Relaxed structures from a DFT study of these cases:
- N on Si's site with added H near the interface of pseudomorphic Si0.75Ge0.25 on Si(001)
- N on Si's site near the interface of pseudomorphic Si0.75Ge0.25 on Si(001)

They can include metastable forms and reference structures, such as a clean host or a free molecule. Learned potentials proposed many of the starting structures, and made any amorphous part.

A periodic cell (Ge30HNSi209), relaxed in r2SCAN:
241
Lattice="12.174 0 0 0 12.174 0 0 0 32.9198" pbc="T T T"
Si 7.915 0.6 0.693
Si 11.564 1.855 0.697
Si 3.039 3.034 0.714
Si 6.682 4.288 0.693
Ge 10.345 5.476 0.718
Si 1.831 6.686 0.712
Si 5.472 7.927 0.708
Ge 9.123 9.136 0.718
Ge 0.63 10.311 0.695
Si 4.27 11.566 0.717
Ge 0.007 0.025 2.093
Si 3.655 1.215 2.085
Ge 7.305 2.443 2.089
Si 10.963 3.633 2.112
Si 2.402 4.851 2.068
Si 6.102 6.108 2.061
Si 9.746 7.308 2.126
Si 1.225 8.479 2.114
Si 4.853 9.737 2.092
Si 8.468 10.977 2.095
Ge 4.243 5.496 3.447
Si 7.905 6.709 3.447
Si 1.856 0.611 3.474
Si 5.463 1.797 3.469
Si 9.155 3.03 3.486
Si 0.595 4.277 3.469
Si 11.574 7.895 3.485
Si 3.034 9.134 3.473
Si 6.664 10.349 3.47
Ge 10.3 11.568 3.506
Si 6.076 0 4.848
Si 7.282 8.511 4.805
Si 10.96 9.708 4.84
Si 2.453 10.972 4.832
Si 9.708 1.242 4.905
Ge 1.198 2.434 4.877
Ge 4.857 3.623 4.886
Ge 8.52 4.876 4.867
Si 12.164 6.077 4.87
Si 3.6 7.315 4.851
Si 7.872 0.636 6.236
Si 1.809 6.679 6.238
Ge 5.463 7.876 6.222
Ge 9.12 9.079 6.217
Ge 0.606 10.365 6.233
Si 4.246 11.611 6.209
Si 11.522 1.826 6.281
Si 3.016 3.048 6.295
Si 6.692 4.248 6.277
Si 10.365 5.466 6.27
Si 3.635 1.22 7.629
Si 7.284 2.432 7.636
Si 2.411 4.872 7.641
Si 6.054 6.041 7.647
Si 9.696 7.25 7.64
Si 1.19 8.495 7.595
Ge 4.859 9.781 7.61
Ge 8.517 10.972 7.631
Si 12.155 0.025 7.653
Si 10.942 3.648 7.654
Si 1.813 0.624 9.003
Si 5.45 1.847 8.994
Si 9.107 3.026 9.009
Si 0.597 4.261 9.023
Si 4.236 5.43 9.021
Si 7.87 6.651 8.999
Ge 11.535 7.914 9.016
Ge 2.985 9.139 9.014
Si 6.682 10.352 9.016
Si 10.357 11.572 9.036
Ge 6.085 0.022 10.392
Si 9.712 1.208 10.384
Si 1.23 2.441 10.381
Si 4.832 3.618 10.417
Si 8.463 4.839 10.364
Si 0.003 6.075 10.4
Ge 3.631 7.266 10.428
Ge 7.263 8.506 10.405
Si 10.93 9.758 10.425
Si 2.349 10.979 10.389
Ge 10.294 5.507 11.744
Si 7.923 0.622 11.792
Ge 11.572 1.784 11.769
Si 3.01 3.012 11.809
Si 6.664 4.25 11.762
Si 1.784 6.674 11.814
Si 5.441 7.888 11.842
Si 9.103 9.154 11.78
Si 0.583 10.337 11.791
Ge 4.186 11.572 11.782
Si 7.301 2.448 13.133
Si 9.671 7.337 13.143
Si 8.494 10.962 13.149
Si 3.558 1.179 13.222
Ge 10.935 3.658 13.181
Si 2.427 4.856 13.157
Si 6.073 6.058 13.164
Si 1.185 8.514 13.156
Si 12.131 12.114 13.195
Ge 4.792 9.735 13.251
Ge 5.454 1.826 14.534
Si 9.082 3.057 14.545
Si 0.625 4.271 14.526
Si 4.245 5.473 14.528
Si 7.887 6.694 14.526
Ge 11.485 8 14.536
Si 6.702 10.348 14.549
Si 10.314 11.476 14.535
Si 1.746 0.503 14.622
Si 2.908 9.121 14.649
Ge 9.723 1.182 15.881
Ge 1.228 2.437 15.916
Si 4.869 3.687 15.924
Si 8.517 4.882 15.904
Ge 12.172 6.108 15.903
Si 3.659 7.296 15.906
Si 7.312 8.521 15.895
Si 6.101 12.157 15.914
Si 11.078 9.834 16.013
Si 2.294 10.898 16.13
Si 9.176 9.125 17.196
Si 7.899 0.583 17.303
Si 11.6 1.702 17.277
Si 3.064 3.104 17.302
Si 6.704 4.276 17.274
Si 10.35 5.423 17.285
Si 1.823 6.822 17.273
Si 5.487 7.931 17.26
Si 4.275 11.584 17.269
N 1.371 10.594 17.853
H 2.178 10.868 18.439
Si 0.162 11.988 18.549
Si 3.682 1.255 18.648
Si 7.319 2.438 18.631
Si 10.988 3.573 18.634
Si 2.43 4.959 18.645
Si 6.104 6.109 18.63
Si 9.755 7.308 18.595
Si 1.262 8.76 18.567
Si 4.903 9.757 18.643
Si 8.549 10.908 18.611
Si 11.596 8.005 19.904
Si 10.43 11.496 19.91
Si 1.852 0.64 20.013
Si 5.51 1.838 20.008
Si 9.153 3.029 19.991
Si 0.62 4.279 19.982
Si 4.283 5.496 19.998
Si 7.944 6.706 19.983
Si 3.093 9.136 20.03
Si 6.736 10.345 20
Si 9.811 1.183 21.291
Si 8.551 4.874 21.339
Si 0.037 6.15 21.288
Si 6.124 0.001 21.354
Si 1.237 2.468 21.36
Si 4.895 3.666 21.357
Si 3.683 7.302 21.378
Si 7.33 8.519 21.36
Si 10.977 9.739 21.362
Si 2.481 10.981 21.376
Si 7.974 0.596 22.683
Si 11.588 1.831 22.703
Si 3.073 3.054 22.718
Si 6.729 4.27 22.71
Si 10.384 5.517 22.674
Si 1.839 6.707 22.708
Si 5.51 7.921 22.728
Si 9.151 9.133 22.721
Si 0.638 10.359 22.714
Si 4.305 11.578 22.732
Si 7.348 2.43 24.05
Si 10.981 3.676 24.046
Si 0.024 0.01 24.075
Si 3.68 1.229 24.083
Si 2.449 4.879 24.073
Si 6.113 6.089 24.081
Si 9.763 7.308 24.076
Si 1.237 8.531 24.077
Si 4.897 9.745 24.088
Si 8.549 10.961 24.079
Si 1.849 0.618 25.439
Si 5.517 1.831 25.426
Si 9.158 3.059 25.42
Si 0.625 4.266 25.431
Si 4.279 5.484 25.434
Si 7.938 6.699 25.441
Si 11.585 7.92 25.44
Si 3.064 9.137 25.44
Si 6.722 10.355 25.444
Si 10.372 11.574 25.44
Si 6.105 0.007 26.801
Si 9.76 1.232 26.795
Si 1.233 2.443 26.799
Si 4.893 3.654 26.791
Si 8.538 4.869 26.799
Si 0.015 6.09 26.8
Si 3.669 7.308 26.798
Si 7.327 8.525 26.802
Si 10.975 9.746 26.803
Si 2.452 10.963 26.8
Si 7.929 0.619 28.159
Si 11.582 1.835 28.166
Si 3.064 3.049 28.157
Si 6.708 4.263 28.162
Si 10.361 5.478 28.163
Si 1.842 6.7 28.161
Si 5.495 7.915 28.157
Si 9.148 9.137 28.167
Si 0.627 10.353 28.163
Si 4.276 11.572 28.164
Si 0.014 0.005 29.525
Si 3.662 1.224 29.528
Si 7.309 2.436 29.529
Si 10.967 3.656 29.535
Si 2.45 4.873 29.522
Si 6.091 6.087 29.523
Si 9.745 7.303 29.523
Si 1.232 8.526 29.525
Si 4.883 9.739 29.518
Si 8.533 10.966 29.526
Si 1.836 0.613 30.892
Si 5.482 1.83 30.899
Si 9.133 3.043 30.892
Si 0.626 4.266 30.889
Si 4.266 5.483 30.895
Si 7.912 6.7 30.883
Si 11.573 7.91 30.877
Si 3.063 9.128 30.887
Si 6.701 10.354 30.885
Si 10.36 11.576 30.886
Si 8.499 4.868 32.24
Si 0.023 6.097 32.247
Si 7.28 8.518 32.242
Si 10.957 9.736 32.223
Si 2.475 10.961 32.241
Si 9.745 1.22 32.261
Si 1.223 2.438 32.256
Si 4.86 3.655 32.265
Si 3.654 7.305 32.267
Si 6.089 12.172 32.259

A periodic cell (Ge30HNSi209, charge +1, net moment 1 μB), relaxed in r2SCAN:
241
Lattice="12.174 0 0 0 12.174 0 0 0 32.9198" pbc="T T T"
Si 7.91 0.601 0.688
Si 11.559 1.855 0.694
Si 3.034 3.034 0.713
Si 6.676 4.287 0.693
Ge 10.341 5.475 0.716
Si 1.827 6.685 0.711
Si 5.466 7.927 0.709
Ge 9.118 9.136 0.714
Ge 0.625 10.31 0.692
Si 4.264 11.566 0.718
Ge 0.017 0.032 2.092
Si 3.661 1.221 2.087
Ge 7.312 2.449 2.089
Si 10.972 3.638 2.112
Si 2.411 4.856 2.068
Si 6.108 6.114 2.062
Si 9.754 7.315 2.122
Si 1.234 8.486 2.111
Si 4.861 9.744 2.093
Si 8.476 10.985 2.09
Ge 4.258 5.5 3.447
Si 7.92 6.715 3.443
Si 1.871 0.613 3.476
Si 5.476 1.802 3.47
Si 9.17 3.034 3.482
Si 0.614 4.275 3.467
Si 11.59 7.896 3.478
Si 3.048 9.139 3.473
Si 6.68 10.362 3.466
Ge 10.315 11.573 3.499
Si 7.312 8.53 4.797
Si 10.99 9.718 4.833
Si 2.482 10.981 4.837
Si 6.104 0.015 4.854
Si 9.736 1.253 4.901
Ge 1.226 2.441 4.884
Ge 4.884 3.635 4.891
Ge 8.546 4.888 4.862
Si 0.02 6.084 4.863
Si 3.627 7.327 4.853
Si 7.911 0.653 6.237
Si 1.84 6.686 6.235
Ge 5.503 7.897 6.211
Ge 9.159 9.088 6.207
Ge 0.639 10.371 6.232
Si 4.283 11.62 6.216
Si 11.552 1.832 6.282
Si 3.053 3.051 6.301
Si 6.727 4.263 6.275
Si 10.404 5.468 6.257
Si 3.691 1.231 7.644
Si 7.338 2.46 7.642
Si 2.447 4.886 7.64
Si 6.109 6.076 7.635
Si 9.755 7.26 7.623
Si 1.234 8.508 7.596
Ge 4.911 9.796 7.619
Ge 8.571 10.987 7.622
Si 0.025 0.035 7.654
Si 10.979 3.661 7.656
Si 1.863 0.635 9.003
Si 5.526 1.858 9.003
Si 9.159 3.052 9.034
Si 0.633 4.272 9.023
Si 4.29 5.467 8.988
Si 7.949 6.657 8.981
Ge 11.586 7.923 9.016
Ge 3.036 9.149 9.014
Si 6.756 10.358 9.012
Si 10.408 11.582 9.039
Ge 6.192 0.03 10.403
Si 9.766 1.221 10.391
Si 1.277 2.458 10.378
Si 4.912 3.676 10.372
Si 8.533 4.883 10.397
Si 0.052 6.091 10.408
Ge 3.683 7.28 10.431
Ge 7.378 8.511 10.385
Si 10.992 9.773 10.43
Si 2.413 10.996 10.389
Si 3.091 3.097 11.733
Ge 4.279 11.59 11.749
Si 8.03 0.61 11.849
Ge 11.62 1.794 11.776
Si 6.723 4.272 11.766
Ge 10.367 5.561 11.8
Si 1.827 6.689 11.823
Si 5.561 7.867 11.773
Si 9.191 9.169 11.813
Si 0.646 10.352 11.79
Si 3.692 1.296 13.088
Si 7.361 2.465 13.132
Ge 4.981 9.719 13.133
Ge 10.98 3.67 13.191
Si 2.467 4.87 13.165
Si 6.123 6.076 13.176
Si 9.768 7.408 13.241
Si 1.271 8.548 13.164
Si 8.656 10.954 13.248
Si 0.058 12.137 13.203
Si 1.928 0.646 14.433
Ge 5.517 1.854 14.524
Si 9.122 3.077 14.548
Si 0.668 4.245 14.541
Si 4.274 5.501 14.545
Si 3.132 9.113 14.476
Si 7.936 6.711 14.551
Si 6.792 10.363 14.556
Ge 11.629 8.052 14.671
Si 10.499 11.506 14.682
Si 2.67 11.031 15.703
Si 6.15 0.003 15.906
Ge 9.74 1.224 15.915
Ge 1.244 2.386 15.919
Si 4.868 3.692 15.922
Si 8.514 4.88 15.921
Ge 0.012 6.055 15.935
Si 3.639 7.331 15.91
Si 7.311 8.522 15.918
Si 11.085 9.804 16.316
H 1.482 10.693 16.502
Si 4.323 11.609 17.237
Si 7.914 0.587 17.312
Si 11.612 1.638 17.312
Si 3.051 3.111 17.298
Si 6.69 4.272 17.283
Si 10.338 5.392 17.308
Si 1.776 6.87 17.301
Si 5.464 7.932 17.271
Si 9.099 9.085 17.336
N 12.163 10.143 17.756
Si 3.614 1.224 18.614
Si 7.269 2.424 18.64
Si 10.96 3.526 18.645
Si 2.376 4.967 18.636
Si 6.044 6.094 18.637
Si 0.91 8.773 18.555
Si 4.8 9.758 18.616
Si 12.078 11.786 18.564
Si 9.689 7.23 18.671
Si 8.448 10.914 18.679
Si 1.75 0.482 19.886
Si 2.887 9.196 19.891
Si 5.433 1.817 19.998
Si 9.101 3.01 20.004
Si 0.581 4.241 19.987
Si 4.215 5.491 19.996
Si 7.856 6.669 20.02
Si 11.489 7.883 20.029
Si 6.61 10.331 20.016
Si 10.271 11.514 20.038
Si 1.164 2.355 21.274
Si 4.82 3.649 21.348
Si 3.545 7.345 21.282
Si 9.696 1.195 21.372
Si 8.479 4.841 21.362
Si 12.132 6.054 21.361
Si 7.245 8.509 21.367
Si 10.882 9.701 21.399
Si 2.399 10.953 21.365
Si 6.039 12.171 21.37
Si 7.87 0.59 22.729
Si 11.537 1.808 22.703
Si 2.985 2.996 22.672
Si 6.649 4.242 22.717
Si 10.303 5.463 22.721
Si 1.783 6.687 22.704
Si 5.388 7.917 22.682
Si 0.564 10.332 22.717
Si 4.22 11.559 22.729
Si 9.062 9.109 22.751
Si 2.391 4.84 24.042
Si 6.024 6.086 24.05
Si 3.611 1.212 24.079
Si 7.264 2.422 24.083
Si 10.926 3.636 24.071
Si 9.692 7.283 24.091
Si 1.176 8.509 24.077
Si 4.827 9.731 24.08
Si 8.476 10.947 24.099
Si 12.138 12.163 24.078
Si 1.79 0.602 25.441
Si 5.44 1.815 25.442
Si 9.099 3.03 25.436
Si 0.578 4.255 25.43
Si 4.216 5.455 25.419
Si 7.857 6.682 25.432
Si 11.527 7.903 25.442
Si 3.004 9.12 25.439
Si 10.315 11.559 25.445
Si 6.652 10.335 25.45
Si 9.71 1.214 26.808
Si 1.189 2.435 26.8
Si 4.839 3.646 26.797
Si 8.483 4.859 26.794
Si 12.144 6.08 26.8
Si 3.618 7.288 26.787
Si 7.273 8.51 26.803
Si 10.928 9.734 26.805
Si 2.404 10.952 26.801
Si 6.049 12.167 26.807
Si 7.882 0.602 28.164
Si 11.542 1.827 28.167
Si 3.02 3.041 28.163
Si 6.666 4.249 28.164
Si 10.316 5.47 28.157
Si 1.802 6.691 28.16
Si 5.448 7.897 28.155
Si 9.103 9.125 28.164
Si 0.585 10.344 28.164
Si 4.229 11.56 28.17
Si 12.159 0.002 29.525
Si 3.631 1.22 29.531
Si 7.278 2.428 29.53
Si 10.934 3.654 29.532
Si 2.417 4.871 29.525
Si 6.06 6.079 29.524
Si 9.715 7.298 29.521
Si 1.203 8.522 29.525
Si 4.85 9.728 29.517
Si 8.5 10.956 29.527
Si 1.811 0.609 30.894
Si 5.458 1.824 30.9
Si 9.108 3.038 30.89
Si 0.599 4.264 30.888
Si 4.242 5.477 30.896
Si 7.889 6.694 30.881
Si 11.55 7.905 30.876
Si 3.038 9.122 30.888
Si 6.674 10.345 30.885
Si 10.335 11.572 30.883
Si 8.487 4.868 32.24
Si 0.011 6.099 32.247
Si 7.267 8.516 32.242
Si 10.945 9.738 32.221
Si 2.464 10.963 32.241
Si 9.733 1.221 32.259
Si 1.21 2.441 32.256
Si 4.848 3.655 32.265
Si 3.642 7.305 32.267
Si 6.076 12.171 32.258

A periodic cell (Ge30HNSi209, charge +1, net moment 1 μB), relaxed in r2SCAN:
241
Lattice="12.174 0 0 0 12.174 0 0 0 32.9198" pbc="T T T"
Si 7.909 0.601 0.688
Si 11.559 1.856 0.694
Si 3.034 3.037 0.714
Si 6.676 4.289 0.69
Ge 10.34 5.477 0.713
Si 1.825 6.688 0.707
Si 5.465 7.928 0.706
Ge 9.115 9.137 0.713
Ge 0.624 10.312 0.691
Si 4.264 11.569 0.715
Ge 0.005 0.032 2.092
Si 3.652 1.223 2.085
Ge 7.302 2.45 2.086
Si 10.96 3.641 2.11
Si 2.397 4.859 2.066
Si 6.097 6.115 2.059
Si 9.742 7.315 2.121
Si 1.223 8.488 2.11
Si 4.851 9.746 2.089
Si 8.465 10.984 2.09
Ge 4.24 5.512 3.443
Si 7.903 6.723 3.442
Si 1.855 0.624 3.473
Si 5.461 1.813 3.467
Si 9.153 3.043 3.482
Si 0.592 4.291 3.467
Si 11.572 7.909 3.478
Si 3.033 9.151 3.468
Si 6.663 10.368 3.466
Ge 10.297 11.582 3.5
Si 6.079 0.023 4.85
Si 3.602 7.34 4.847
Si 7.285 8.535 4.798
Si 10.961 9.727 4.836
Si 2.456 10.991 4.832
Si 9.708 1.261 4.902
Ge 1.197 2.454 4.877
Ge 4.857 3.647 4.884
Ge 8.518 4.896 4.863
Si 12.162 6.099 4.867
Si 7.876 0.668 6.239
Si 1.81 6.712 6.23
Ge 5.47 7.908 6.213
Ge 9.123 9.105 6.213
Ge 0.608 10.392 6.229
Si 4.252 11.637 6.21
Si 11.521 1.852 6.278
Si 3.018 3.075 6.291
Si 6.692 4.278 6.273
Si 10.362 5.495 6.265
Si 3.643 1.253 7.629
Si 7.289 2.474 7.641
Si 10.94 3.683 7.649
Si 2.414 4.913 7.631
Si 6.067 6.084 7.641
Si 9.696 7.283 7.643
Si 1.193 8.529 7.594
Ge 4.87 9.812 7.613
Ge 8.521 11.002 7.629
Si 12.159 0.055 7.651
Si 1.821 0.66 8.997
Si 5.459 1.883 8.996
Si 9.108 3.086 9.017
Si 0.597 4.308 9.004
Si 4.246 5.481 8.998
Si 7.876 6.693 9.011
Ge 11.539 7.952 9.014
Ge 2.993 9.177 9.01
Si 6.698 10.381 9.022
Si 10.361 11.609 9.033
Ge 6.092 0.054 10.396
Si 9.705 1.257 10.369
Si 1.239 2.498 10.355
Si 4.851 3.685 10.392
Si 8.482 4.905 10.399
Si 0.01 6.118 10.399
Ge 3.644 7.309 10.422
Ge 7.275 8.546 10.435
Si 10.932 9.8 10.427
Si 2.36 11.02 10.389
Ge 11.567 1.862 11.722
Si 7.931 0.667 11.793
Si 3.028 3.092 11.763
Si 6.666 4.303 11.768
Ge 10.322 5.595 11.788
Si 1.797 6.714 11.797
Si 9.125 9.2 11.808
Si 0.588 10.384 11.783
Ge 4.201 11.601 11.789
Si 5.441 7.931 11.857
Si 12.143 0.035 13.133
Si 7.286 2.49 13.132
Si 1.225 8.56 13.135
Si 3.587 1.276 13.15
Ge 10.94 3.71 13.182
Si 2.443 4.911 13.15
Si 6.089 6.112 13.184
Si 9.734 7.44 13.233
Si 8.488 11.011 13.165
Ge 4.785 9.765 13.288
Si 1.777 0.64 14.496
Ge 5.447 1.846 14.534
Si 9.061 3.124 14.523
Si 0.635 4.331 14.513
Si 4.255 5.519 14.54
Si 7.915 6.753 14.547
Si 10.322 11.633 14.493
Ge 11.61 8.105 14.637
Si 6.706 10.382 14.577
Si 2.877 9.18 14.683
Ge 9.638 1.269 15.887
Ge 1.191 2.483 15.893
Si 4.853 3.703 15.925
Si 8.508 4.928 15.912
Si 3.669 7.334 15.938
Si 7.41 8.587 15.93
Si 5.954 12.137 15.938
Ge 0.041 6.134 15.95
Si 11.185 10.086 16.018
Si 2.034 11.036 16.007
N 0.387 10.986 16.812
Si 7.808 0.58 17.289
Si 11.512 1.861 17.26
Si 3.072 3.006 17.29
Si 6.696 4.276 17.273
Si 10.341 5.482 17.286
Si 1.926 6.603 17.341
Si 5.543 7.936 17.268
Si 9.299 9.213 17.285
Si 4.067 11.493 17.276
H 0.938 9.414 17.972
Si 0.032 12.04 18.271
Si 3.663 1.179 18.639
Si 7.288 2.434 18.633
Si 10.943 3.658 18.65
Si 6.099 6.094 18.64
Si 9.777 7.321 18.64
Si 4.84 9.714 18.637
Si 8.499 10.948 18.642
Si 2.472 4.784 18.68
Si 1.316 8.278 18.828
Si 1.784 0.474 19.853
Si 10.443 11.484 19.851
Si 5.486 1.794 20.001
Si 9.132 3.008 19.992
Si 0.615 4.202 20.007
Si 4.295 5.439 20.019
Si 7.939 6.687 19.988
Si 6.681 10.319 19.991
Si 11.58 7.801 20.07
Si 3.114 9.04 20.084
Si 9.806 1.142 21.273
Si 1.197 2.314 21.284
Si 10.979 9.7 21.325
Si 2.437 10.912 21.331
Si 4.883 3.609 21.369
Si 8.53 4.841 21.351
Si 0.006 5.992 21.416
Si 3.7 7.23 21.425
Si 7.306 8.496 21.357
Si 6.099 12.143 21.354
Si 7.967 0.555 22.669
Si 11.574 1.771 22.698
Si 3.027 2.97 22.671
Si 6.714 4.223 22.721
Si 10.343 5.416 22.747
Si 1.84 6.642 22.745
Si 9.148 9.107 22.698
Si 0.619 10.31 22.705
Si 4.262 11.537 22.701
Si 5.518 7.865 22.756
Si 7.343 2.383 24.05
Si 3.657 1.182 24.069
Si 10.96 3.589 24.084
Si 2.435 4.796 24.068
Si 6.113 6.039 24.102
Si 9.747 7.275 24.07
Si 1.222 8.488 24.078
Si 4.872 9.712 24.072
Si 8.536 10.924 24.07
Si 0.006 12.133 24.073
Si 1.832 0.579 25.435
Si 5.5 1.79 25.413
Si 9.14 2.996 25.447
Si 0.612 4.218 25.441
Si 4.265 5.428 25.43
Si 11.57 7.885 25.439
Si 3.049 9.104 25.436
Si 6.703 10.324 25.43
Si 10.357 11.534 25.441
Si 7.935 6.664 25.451
Si 9.745 1.182 26.813
Si 1.222 2.403 26.806
Si 4.886 3.613 26.79
Si 8.535 4.834 26.804
Si 0.003 6.056 26.797
Si 3.652 7.269 26.785
Si 7.309 8.498 26.796
Si 10.96 9.712 26.804
Si 2.438 10.931 26.799
Si 6.091 12.149 26.795
Si 5.479 7.888 28.149
Si 7.91 0.586 28.166
Si 11.571 1.805 28.172
Si 3.057 3.019 28.157
Si 6.701 4.236 28.161
Si 10.355 5.451 28.167
Si 1.83 6.676 28.156
Si 9.131 9.114 28.165
Si 0.613 10.329 28.162
Si 4.263 11.548 28.16
Si 3.654 1.202 29.529
Si 7.301 2.415 29.529
Si 10.961 3.634 29.537
Si 2.442 4.853 29.517
Si 6.08 6.067 29.517
Si 9.734 7.284 29.519
Si 1.221 8.506 29.521
Si 4.871 9.717 29.512
Si 8.519 10.941 29.53
Si 0.006 12.156 29.528
Si 1.828 0.6 30.892
Si 5.474 1.819 30.899
Si 9.125 3.03 30.891
Si 0.621 4.254 30.887
Si 4.257 5.471 30.891
Si 7.902 6.687 30.878
Si 11.563 7.899 30.874
Si 3.052 9.117 30.883
Si 6.687 10.338 30.884
Si 10.349 11.563 30.885
Si 8.491 4.861 32.237
Si 0.017 6.091 32.242
Si 7.271 8.509 32.24
Si 10.949 9.729 32.221
Si 2.47 10.954 32.239
Si 9.739 1.213 32.261
Si 1.218 2.432 32.256
Si 4.853 3.65 32.262
Si 3.647 7.299 32.262
Si 6.082 12.165 32.257
